At the r²SCAN molecular dynamics level, one impact of a neutral 15 eV Ar atom on clean MgO(100) surface (incident along the normal, aimed at a point 0.1 Å from the middle of the widest gap between the top atoms, on a line that passes 1.40 Å from O at the top and 1.45 Å from Mg at the top, slab at 0 K) (remark: not checked against measurements; one trajectory, not a mean) shows an Ar reflection angle (from the surface normal) of 2 deg and an angle between the incident and final velocities of the scattered Ar of 178 deg. At the r²SCAN molecular dynamics level, one impact of a neutral 25 eV Ar atom on a-SiO2 surface with 4.1 Si-CH3 moieties per nm² (incident along the normal, on a line that passes 0.98 Å from H 1.2 Å above the top and 1.54 Å from H 1.4 Å above the top, slab at 0 K) (remark: not checked against measurements; one trajectory, not a mean; a learned potential made the glass) shows an Ar reflection angle (from the surface normal) of 41 deg and an angle between the incident and final velocities of the scattered Ar of 139 deg. According to r²SCAN molecular dynamics, one impact of a neutral 25 eV Ar atom on bare a-InGaZnO4 (θ_i = 0°, aim point 0.1 Å off the centre of the largest gap between the top atoms, impact parameters 1.13 Å to O (1.8 Å below the top) and 1.83 Å to Zn (2.4 Å below the top), T = 0 K) (remark: not checked against measurements; one trajectory, not a mean; a learned potential made the glass) has an Ar reflection angle (from the surface normal) of 45 deg and an angle between the incident and final velocities of the scattered Ar of 135 deg. At the r²SCAN molecular dynamics level, one impact of a neutral 25 eV Ar atom on hydroxylated monoclinic HfO2(-111), with 2.3 terminal OH and 2.3 bridging OH per nm², after 4.6 exchanges per nm² of OH for Cl (incident along the normal, aimed at a point 0.1 Å from the highest Hf atom, on a line that passes 1.97 Å from Cl 1.2 Å above the top and 0.10 Å from Hf 0.3 Å below the top, slab at 0 K) (remark: not checked against measurements; one trajectory, not a mean) shows an Ar reflection angle (from the surface normal) of 28 deg and an angle between the incident and final velocities of the scattered Ar of 152 deg.